DFT results

TaAl (Cmmm) by DFT (r2SCAN) -> ΔEf -0.28 eV/atom [measured: TaAl (phase not stated): formation enthalpy = -19.2 kcal/mol (298 K)]
Cs2Au2P2S6 (C2/m) by r2SCAN+rVV10 -> DOS effective mass md* of the conduction band 0.69 mₑ, 300 K effective density of conduction-band states NC 1.4e+19 per cm³, energy separation between the two lowest conduction bands 0.60 eV, hole effective mass 1.6 mₑ, valence band DOS mass 2.0 mₑ, effective valence band density of states (300 K) 7e+19 per cm³
Ba3Be2O5 (P21/c) by DFT (r2SCAN) -> electron m* at 19° relative to the a axis 0.38 mₑ, effective mass of electrons at an angle of 19° to the normal of the ab plane 0.72 mₑ, effective mass of electrons along the crystallographic b axis 0.93 mₑ
Na3BiCr2S6 (C2/m) by r2SCAN shifted to the HSE06 gap -> refractive index at 589 nm approximately along c* 2.74, 589 nm refractive index along an indicatrix axis inclined at 4° to a 3.10, refractive index n along [010] at λ = 589 nm 3.26
Rb2Bi2Ga2O7 (P-3m1) by DFT (r2SCAN) -> Rb 4p electron count per atom (filled states) 6.0, occupied Rb 4p band center relative to the valence band maximum -8.60 eV, Bi 6s electron count per atom (filled states) 1.5, occupied Bi 6s band center relative to the valence band maximum -7.79 eV, Bi 6p electron count per atom (filled states) 1.6, occupied Bi 6p band center relative to the valence band maximum -2.40 eV
TlWBr3Cl3 (Cm) by r2SCAN+U+rVV10 shifted to the HSE06 gap -> calculated onset–gap separation (E_onset − E_gap) 0.52 eV, direct optical absorption onset E_onset at 10 μm⁻¹ 2.18 eV, linear absorption coefficient (direct transitions, 589 nm) 8.1 per μm, limiting efficiency of a 0.5-micrometre-thick solar cell based on the direct absorption spectrum 19.6 %
Ca2TiIrO6 (P2_1/c) by DFT (r2SCAN) -> modulus of the titanium nuclear quadrupole coupling e²Qq/h 4.12 MHz, highest-frequency Ti NQR line 0.839 MHz
Sc2CF2 (R-3m) by r2SCAN+SOC -> VB spin splitting 0.00 meV, k-linear spin-splitting coefficient of the valence band 0.00 eV Å, energy separation of the spin-split conduction bands 0.00 meV, coefficient α of the linear-in-k spin splitting in the conduction band 0.00 eV Å